Calculated properties

thortveitite-type In2Ge2O7 [C2/m], +2.4% biaxial strain in the (010) plane by HSE06@PBE → calculated band gap 3.28 eV [experiment: unstrained In2Ge2O7 (C2/m): band gap = 4.43 eV]